At the DFT-HSE06 level, Al7GaSb4As4 (space group #25) shows a formation energy of -0.4 eV/atom. According to DFT-HSE06, Au2NaCs3As2 (space group #6) has a mean distance from Cs to its 15 nearest neighbours of 4.007 Å. According to SG4, a 2D sheet of TlAuBr4 (space group #12) (layer number N = 1) has an ionization energy of 6.4 eV. According to r2SCAN+SOC, a neutral vacant Ge site (VGe) in IrRuBaGe2 (space group #119) (25-atom simulation cell, with respect to the elemental phases) (remark: doubtful: it includes the strain energy of another functional's geometry) has a formation energy of 3.8 eV. At the r2SCAN+SOC level, SnAgBaNaSe4(100) (space group #82) (3.7 Å thick film) shows a calculated band gap of 2.2 eV. According to DFT-r2SCAN, Pb on the In site (PbIn) in InLaPo2 (space group #38) (1-in-6 replacement) has a lattice constant a of 4.807 Å, a lattice constant b of 4.552 Å, a lattice constant c of 12.43 Å, a mean distance from the doped site to its 7 nearest neighbours of 3.327 Å and a change in volume per atom of 0.623 %. At the DFT-PBEsol level, a (110)-oriented film of AlPt (roughly 9 Å in thickness, outermost Al sites occupied by Si) shows a density of states within about 0.2 eV of the Fermi level of 0.413 states/eV per atom. According to sX-LDA, HgAg2SI2(100) (space group #36) (20.3 Å thick film) (remark: doubtful: it includes the strain energy of another functional's geometry) has a surface energy of 0.2 J/m2. At the DFT-HSE06 level, Ru4Zr3Sc(10-10) (space group #166) (5.3 Å thick film) (remark: doubtful: it includes the strain energy of another functional's geometry) shows a surface energy of 2.6 J/m2. At the DFT-r2SCAN level, Nb2Ta2Ti2C3(001) (space group #12) (14.5 Å thick film) shows a density of states within about 0.2 eV of the Fermi level of 0.624 states/eV per atom. At the MS1 level, a neutral Ga-on-La antisite in La2GaAl7 (space group P-4m2) (30-atom cell, from the pure elements) (remark: doubtful: it includes the strain energy of another functional's geometry) shows a formation energy of 3.1 eV. According to rVV10, W on the Ge site (WGe) in chalcopyrite ZGP (space group #122) (1-in-10 replacement) (remark: doubtful: it includes the strain energy of another functional's geometry) has a substitution energy of 1.7 eV. According to HISS, D019 Co3Mo has a density of states within about 0.4 eV of the Fermi level of 0.423 states/eV per atom, a spin polarisation near the Fermi level of -1.88 % and a largest spin moment on one atom of 1.916 μB. At the DFT-HSE06 level, Sn on the Al site (SnAl) (2-fold site) in Al9Mn2Ba (space group #191) (x_Sn = 5.56%) shows a density of states within about 0.4 eV of the Fermi level of 0.258 states/eV per atom, a spin polarisation near the Fermi level of -37.22 %, a net spin moment of the cell of 7.89 μB and a largest spin moment on one atom of 2.733 μB. At the PET-OMat-S (machine-learned potential) level, CrAgSrTe3(010) (space group #11) (8.4 Å thick film) shows a surface energy of 0.4 J/m2. According to DFT-r2SCAN, a neutral Fe-on-Ni antisite defect (FeNi) (site 4 of 4) in Ni7Co5Fe4 (space group #10) (32-atom simulation cell, with respect to the elemental phases) has a formation energy of 0.3 eV. At the DFT-r2SCAN level, Se substituting for Cl (site 2 of 2) in SrTl2SnCl6 (space group R3) (1 in 18) shows a substitution energy of 2.4 eV. According to GW (G0W0 from r2SCAN), Pt on the Cu site (PtCu) in GaCuMg2S4 (space group #121) (1-in-5 replacement) (remark: doubtful) has a calculated widest gap near the Fermi level of 1.508 eV. According to r2SCAN+SOC, InAu2Mg4(10-11) (space group #166) (7.9 Å thick film) (remark: doubtful) has a density of states within about 0.2 eV of the Fermi level of 0.318 states/eV per atom. At the DFT-r2SCAN level, the (10-10) surface of Mg6MnGa2 (space group P-62m) (6.9 Å film) (remark: not the ground state) shows a density of states within about 0.2 eV of the Fermi level of 0.505 states/eV per atom, a spin polarisation near the Fermi level of -20.58 % and a largest spin moment on one atom of 4.318 μB. According to PBEsol+DMFT, Ni4PtCo4(110) (space group #139) (10.6 Å thick film) has a largest lasting moment of a d shell in the paramagnet of 1.656 μB, a largest instantaneous moment of a d shell of 1.891 μB and a mass enhancement of the quasiparticles of 3.642. At the DFT-HSE06 level, As on the Ge site (AsGe) in Mn2Ge (space group #194) (x_As = 25%) shows a density of states within about 0.4 eV of the Fermi level of 0.569 states/eV per atom, a spin polarisation near the Fermi level of -48.22 %, a net spin moment of the cell of 33.67 μB and a largest spin moment on one atom of 4.272 μB. According to DFT-r2SCAN, Cd3Zn6Se3AsTe5 (space group Cm) (far pair) has a lattice constant a of 14.32 Å, a lattice constant b of 12.43 Å, a lattice constant c of 12.39 Å and a shortest distance between the two As atoms of 7.200 Å. According to r2SCAN+SOC, Al2GaRu3(010) (space group #65) (12.6 Å thick film) has a work function of 4.8 eV. At the DFT-r2SCAN level, Ru5Y6Mg (space group #71) shows a lattice constant a of 4.883 Å, a lattice constant b of 6.919 Å, a lattice constant c of 14.52 Å, a density of 7.199 g/cm³, a mean distance to the nearest neighbour of 2.930 Å and a shortest distance between two atoms of 2.906 Å. According to DFT-r2SCAN, AlP (space group P42/mnm) has a volume of 21 Å³/atom. At the DFT-r2SCAN level, a neutral S vacancy (next to 1 Ni) in a sheet of NiTa2S6 (27-atom cell, from the pure elements) shows a formation energy of 2.4 eV. According to HISS+SOC, L21 InPd2Ti(110) (9.0 Å thick film) has a density of states within about 0.2 eV of the Fermi level of 0.468 states/eV per atom. At the DFT-HSE06 level, a neutral vacant Ti site (VTi) in RuTi2B2 (space group #127) (30-atom simulation cell, with respect to the elemental phases) (remark: doubtful: it includes the strain energy of another functional's geometry) shows a formation energy of 6.0 eV. According to DFT-PBEsol, a (001) film of MnAl2Ge (about 8 Å thick (on the ordered crystal's own axes), with Tl for the outermost Al) has a density of states within about 0.2 eV of the Fermi level of 0.713 states/eV per atom, a spin polarisation near the Fermi level of -61.49 % and a largest spin moment on one atom of 2.344 μB. According to mBEEF, Fe on the Mn site (FeMn) in CoMn3 (space group #194) (1-in-18 replacement) has a density of states within about 0.4 eV of the Fermi level of 1.070 states/eV per atom. At the DFT-r2SCAN level, GaCu4Pt(10-10) (space group #164) (14.4 Å thick film) shows a density of states within about 0.2 eV of the Fermi level of 0.294 states/eV per atom.